DFT results

- Hf₂Al in P6₃/mmc, #194: DFT-HSE06 mean atomic volume 19.9 Å3/atom
- ScInSSe in R3m: DFT-PBEsol mean atomic volume 22.9 Å3/atom